Computed values

* sarcopside-type Ni3(PO4)2 [P21/c]: a test of r2SCAN+U's magnetic order (no splitting calculated) (remark: not an altermagnet) average altermagnetic spin splitting (HSE06) 0.000 eV